Computed values

compound, system, method, Fe 3d contribution to the hole orbital after ionisation without geometry relaxation [%], C 2p contribution to the hole orbital after ionisation without geometry relaxation [%], O 2p contribution to the hole orbital after ionisation without geometry relaxation [%], "r_rms (ionized orbital, vertical ionization) [Å]"
gaseous Fe(chd)(CO)3, "name: tricarbonyl(1,3-cyclohexadiene)iron", ωB97M-V//ωB97X-D3(BJ), 54, 31, 7, 1.6